Simulation summary

When a Nb_Ti center in AlCTi₃ (#221) (1 in every 24 substituted) is calculated with DFT-r2SCAN, the substitutional energy is 0.65 eV.
When Ga substituting for Al (next to 3 Al, 8 Ru and 3 Ti) in Ti2Ru4PtAl3 (Cm) (1 in 9) is calculated with SevenNet-l3i5 (machine-learned potential), the substitutional energy is 0.65 eV.
When Sn substituting for Al (site 1 of 3) in GaAlPSb (Pm) (1 in 12) is calculated with r2SCAN-L (remark: doubtful: it includes the strain energy of another functional's geometry), the substitutional energy is 1.79 eV.
When a Cd_Cu center (site 3 of 3) in C₃Cu₂S₃ (#2) (1 in every 8 substituted) is calculated with DFT-r2SCAN, the substitutional energy is -0.36 eV.
We ran DFT-PBEsol on an As_S center (next to 2 Hg, 1 Mg and 1 Zn) in ordered Mg₀.₄Hg₀.₄Zn₀.₂S (#8) (1 in every 15 substituted) and found that its substitutional energy is 2.17 eV.
We ran r2SCAN-L on a Pb_Sn center in Cd₃Se₄Sn (#121) (1 in every 4 substituted) (remark: doubtful: it includes the strain energy of another functional's geometry) and found that its substitutional energy is -0.61 eV.
We ran SevenNet-0 (machine-learned potential) on a Mo_Zr center in Al₄C₅Zr₂ (#166) (1 in every 6 substituted) and found that its substitutional energy is 2.22 eV.
When Sb substituting for Zn (next to 1 Se and 3 Te) in MgZn3Se2Te2 (P3m1) (1 in 12) is calculated with DFT-PBEsol, the substitutional energy is 2.32 eV.
We ran DFT-r2SCAN on a Te_Se center (next to 3 Ag, 1 Bi and 2 Sb) in Ag₂BiSbSe₄ (#74) (1 in every 16 substituted) and found that its substitutional energy is 0.33 eV.
When Cd substituting for Ag in Ca4MgAg (P4/mmm) (1 in 4) is calculated with DFT-r2SCAN, the substitutional energy is -0.15 eV.
When a C_N center in α-Li₃N (1 in every 8 substituted) is calculated with SevenNet-0 (machine-learned potential), the substitutional energy is 3.52 eV.
When a Br_O center (site 4 of 5) in O₇Sr₂Ta₂ (#63) (1 in every 28 substituted) is calculated with MACE-MPA-0 (machine-learned potential), the substitutional energy is 3.72 eV.
When Ag substituting for Au in LaAuBi (P63/mmc) (1 in 12) is calculated with PET-OMAD-S+D3(BJ) (machine-learned potential), the substitutional energy is 0.42 eV.
We ran DFT-HSE06 on a Hf_Ti center (site 2 of 2) in Ge₈NbTi₃ (#21) (1 in every 6 substituted) (remark: doubtful: it includes the strain energy of another functional's geometry) and found that its substitutional energy is -0.01 eV.
When a Zr_La center in FeLa₂O₆Sn (#148) (1 in every 6 substituted) is calculated with DFT-HSE06 (remark: not the ground state), the substitutional energy is 1.50 eV.
When a P_S center (site 2 of 3) in S₃SeSnTa (#156) (1 in every 12 substituted) is calculated with HSE06+D3(BJ) (remark: doubtful), the substitutional energy is 2.09 eV.